Task: estimate the DD-r²SCAN result for the P_Ge–As_Ge center in diamond-cubic Ge (M_tot = 0 μ_B at q = +2, M_tot = 1 μ_B at q = +1) (remark: the pair isn't bound at some charges; from an extrapolated curve; such barriers missed their lab check, and real ones can be far lower).
Answer: Marcus capture barrier (electron capture at charge +2) 0.10 eV and Marcus capture barrier (hole capture at charge +1) 0.02 eV